Simulation summary

r2SCAN+U gives RbCuO (I4/mmm) (temperature: 300) a lattice thermal conductivity in its best direction at 300 K by the Boltzmann equation in r2SCAN+U of 2.06 W/(m K), a mean lattice thermal conductivity with one isotope of each element at 300 K by the Boltzmann equation in r2SCAN+U of 1.96 W/(m K), a share of the heat-carrying phonons' scattering that is by four-phonon collisions at 300 K by the Boltzmann equation in r2SCAN+U of 11.2 %, a free path beyond which half of the heat is carried at 300 K by the Boltzmann equation in r2SCAN+U of 17.0 nm, a lattice thermal conductivity along a at 300 K by the Boltzmann equation in r2SCAN+U of 1.91 W/(m K) and a lattice thermal conductivity along b at 300 K by the Boltzmann equation in r2SCAN+U of 1.91 W/(m K).

r2SCAN+U predicts that K<sub>5</sub>Cu<sub>3</sub>O<sub>4</sub> (P2<sub>1</sub>) (temperature: 300) has a lattice thermal conductivity in its best direction at 300 K by the Boltzmann equation in r2SCAN+U of 0.96 W/(m K), a mean lattice thermal conductivity with one isotope of each element at 300 K by the Boltzmann equation in r2SCAN+U of 0.84 W/(m K), a share of the heat-carrying phonons' scattering that is by four-phonon collisions at 300 K by the Boltzmann equation in r2SCAN+U of 14.7 %, a free path beyond which half of the heat is carried at 300 K by the Boltzmann equation in r2SCAN+U of 9.9 nm, a lattice thermal conductivity along a at 300 K by the Boltzmann equation in r2SCAN+U of 0.88 W/(m K) and a lattice thermal conductivity along b at 300 K by the Boltzmann equation in r2SCAN+U of 0.80 W/(m K).

r2SCAN+U predicts that CuTa<sub>2</sub>O<sub>6</sub> (copper(II) tantalate) (Pbcn) (temperature: 300) (remark: without scattering by spins) has a lattice thermal conductivity in its best direction at 300 K by the Boltzmann equation in r2SCAN+U of 5.77 W/(m K), a mean lattice thermal conductivity with one isotope of each element at 300 K by the Boltzmann equation in r2SCAN+U of 4.98 W/(m K), a lattice thermal conductivity along a at 300 K by the Boltzmann equation in r2SCAN+U of 3.47 W/(m K), a lattice thermal conductivity along b at 300 K by the Boltzmann equation in r2SCAN+U of 5.77 W/(m K) and a lattice thermal conductivity along c at 300 K by the Boltzmann equation in r2SCAN+U of 5.59 W/(m K).

r2SCAN+U predicts that SrCu<sub>2</sub>O<sub>4</sub> (Ibam) (temperature: 300) has a lattice thermal conductivity in its best direction at 300 K by the Boltzmann equation in r2SCAN+U of 22.30 W/(m K), a mean lattice thermal conductivity with one isotope of each element at 300 K by the Boltzmann equation in r2SCAN+U of 10.66 W/(m K), a share of the heat-carrying phonons' scattering that is by four-phonon collisions at 300 K by the Boltzmann equation in r2SCAN+U of 8.0 %, a free path beyond which half of the heat is carried at 300 K by the Boltzmann equation in r2SCAN+U of 13.1 nm, a lattice thermal conductivity along a at 300 K by the Boltzmann equation in r2SCAN+U of 22.30 W/(m K) and a lattice thermal conductivity along b at 300 K by the Boltzmann equation in r2SCAN+U of 4.28 W/(m K).